- gas-phase dissociative ionization e⁻ + Co(CO)2(NO)(CNMe) → Co(CO)2(CNMe)⁺ + NO + 2 e⁻, CNMe: methyl isocyanide: B2GP-PLYP-D3(BJ)//ωB97X-D3(BJ) (remark: not checked against measurements) minimum energy thermochemically required for the reaction at 0 K 7.78 eV
- fluorinated monoclinic HfO2(-111), with 18.3 F per nm², reaction Hf(NH3)2* + 4 F* → Hf vacancy + HfF4(NH3)2(g) at a top Hf atom (originally bonded to already come out onto the surface, 6.3 Å from its site, and has 6 F), in a rebuilt form of the surface, 1.31 nm² cell: r2SCAN+rVV10 (remark: not checked against measurements; the surface has many rebuilt forms, and lower ones may exist; the surface is metastable, as it has a lower form) desorption energy of the volatile etch product 4.00 eV
- baddeleyite-type HfO2, Rh substitutional on Hf, μ_tot(q = +1) = 2 μB, μ_tot(q = 0) = 1 μB: r2SCAN meta-GGA (remark: the spin is unsure; such values missed their lab check) Franck–Condon relaxation energy in charge state +1 after a vertical transition from charge state 0 0.60 eV, Huang–Rhys factor for lattice relaxation after the charge-state change 0 → +1, evaluated in charge state +1 14, effective mode energy in charge state +1, one-dimensional +1/0 configuration coordinate 30 meV, Franck–Condon relaxation energy in charge state 0 after a vertical transition from charge state +1 0.66 eV, Huang–Rhys factor for lattice relaxation after the charge-state change +1 → 0, evaluated in charge state 0 15, effective mode energy in charge state 0, one-dimensional +1/0 configuration coordinate 31 meV
- amorphous InGaZnO4, In atom (bonded to 5 O; to 4 O without the defect; 2.63 Å from the defect) at interstitial H (charge -1; as H on metal; nearest metals Zn at 1.8 Å, In at 1.8 Å, In at 2.6 Å, In at 3.2 Å and Ga at 3.3 Å): HSE06 on r2SCAN geometries (remark: such values missed their lab check, which had only other elements; a learned potential made the glass; usually not the lowest form at this charge; includes a lasting rearrangement of the glass) ¹¹⁵In nuclear quadrupole coupling constant (C_Q) -277 MHz
- clean silicon (001) surface with a 2×1 reconstruction, reaction B2H6(g) → BH3* + BH3* (dissociative adsorption; the two halves go to opposite ends of two neighbouring dimers) at whichever two nearby dimer atoms give the lowest path (bare Si and bare Si), 2.36 nm² simulation cell: transition-state theory on rev-vdW-DF2//r2SCAN+rVV10 (remark: r2SCAN+rVV10 missed its lab check on barriers) log10 of the rate constant in s⁻¹ from an intermediate at 800 °C 10.1, log10 of the rate constant in s⁻¹ from an intermediate at 1000 °C 10.7
- α-AlF3(01-12), six-coordinated site, ligand transfer F* + TiCl4 → Cl* + TiFCl3, which hands Cl to a top Al atom (originally bonded to 6 F), in-plane supercell area: 1.92 nm2: HSE06-D3(BJ)//r2SCAN+rVV10 (remark: not checked against measurements) adsorption energy of the reactant in the initial state, negative when bound -1.49 eV, reaction energy at infinite separation of both reactants and products 0.11 eV, energy of the adsorbed product state with respect to the separated reactants -1.01 eV, E_des of the gaseous product 1.12 eV
- ZnO, C substitutional on O, most favourable atomic arrangement for each defect charge: HSE06 hybrid DFT (remark: not checked against measurements) ΔE_f (q = 0) at a hydrostatic volume change ΔV/V_0 = -1.5% 43 meV, ΔE_f (q = 0) at a hydrostatic volume change ΔV/V_0 = +1.5% -44 meV, E_form(ε_biax = +2%) − E_form(ε_biax = 0), (001) plane, q = 0 -96 meV, change in defect formation energy at -1% strain under uniaxial stress along [100] for charge state 0, most favorable orientation -18 meV, change in defect formation energy at +1% strain under uniaxial stress along [100] for charge state 0, most favorable orientation -29 meV
- •Si≡(Ge,O,Si) dangling bond near the interface of the HfO2/SiO2/Si0.75Ge0.25(001) stack with the Si0.75Ge0.25 strained to Si, 0.6 Å into the Si0.75Ge0.25 from interface 1, the upper (001) face of Si0.75Ge0.25 against SiO2, total charge 0, reaction: among the atoms of Si-Cl + H2O, a step that breaks Si-Cl and O-H and forms Si-O, Hf-Cl and O-H: r2SCAN meta-GGA (remark: one path at one site in one model; a more direct path may be much lower; not checked against measurements) ΔE‡ (forward) 1.97 eV, activation energy for the reverse reaction, E_a,r 4.00 eV
- gas-phase ligand exchange Pt(acac)2 + Al(CH3)3 → Pt(acac)(CH3) + Al(acac)(CH3)2, acac: acetylacetonate: PBE0-D3(BJ)//ωB97X-D3(BJ) (remark: not checked against measurements) ΔH_r(T = 298 K) -48.4 kJ/mol
- orthorhombic Pd2B (Pnnm, No. 58): PBEsol + Boltzmann transport (remark: the same calculation in r2SCAN missed its lab check) electrical resistivity due to phonon scattering at 673 K, current along a 23.9 uOhm cm, phonon-limited electrical resistivity along b at 673 K 17.7 uOhm cm, electron-phonon resistivity at 673 K along [001] 54.1 uOhm cm, phonon-limited electrical resistivity at 673 K, averaged over directions 25.7 uOhm cm
- bare W(110), tetrakis(ethylmethylamido)hafnium adsorbed on a full inhibitor layer of butanal (bound by butanal → C4H7O* + ½ H2; 4.0 per nm²), less one molecule per cell,, 1.48 nm² cell: transition-state theory on rev-vdW-DF2//r2SCAN+rVV10 (remark: not checked against measurements; with estimated vibrations) molecular desorption activation energy from the local Arrhenius slope at 250 °C 0.81 eV, base-10 logarithm of the rate constant for desorption of the intact molecule in s⁻¹ at 150 °C 10.8, base-10 logarithm of the rate constant for desorption of the intact molecule in s⁻¹ at 250 °C 12.6
- bilayer of α-In2Se3 (fourfold side down) on α-In2Se3 (fourfold side up) midway between AcBbA BcCaB and AcBbA CaAbC stacking, site letters run upward, cations lowercase and anions uppercase, doped between two symmetric gate electrodes, Fermi statistics at 300 K, nuclei fixed: r2SCAN+rVV10 (remark: not checked against measurements) electronic free energy relative to AcBbA BcCaB stacking with 3×10¹³ electrons per cm² 19.72 meV per unit cell